First-principles data

DFT (r2SCAN) run on glassy InGaZnO₄, O atom (bonded to 2 In, 1 Ga and 1 Zn; 3.11 Å from the defect) at an O vacancy holding two H (charge +2; as one H on metal and a hydroxyl; the missing O was bonded to 2 In, 1 Ga and 1 Zn; nearest metals Ga at 2.0 Å, In at 2.2 Å, Zn at 2.5 Å, In at 2.5 Å and Zn at 3.2 Å) (remark: such values missed their lab check; a learned potential made the glass) finished: ¹⁷O QCC (C_Q) = -1.56 MHz, quadrupolar asymmetry = 0.87
DFT (r2SCAN) run on amorphous In-Ga-Zn-O (In:Ga:Zn = 10:1:1), O atom (bonded to 3 In; to 4 In without the defect; 3.33 Å from the defect) at an O vacancy holding one H (charge -1; as H on metal; the missing O was bonded to 3 In; nearest metals In at 2.1 Å, In at 2.2 Å, In at 2.3 Å, In at 2.6 Å and In at 3.6 Å) (remark: such values missed their lab check; a learned potential made the glass; it may ionize in a larger cell; metals trap two of the electrons, and in HSE06 such forms are almost never as stable as charge +1) finished: ¹⁷O QCC (C_Q) = 3.47 MHz, quadrupolar asymmetry = 0.63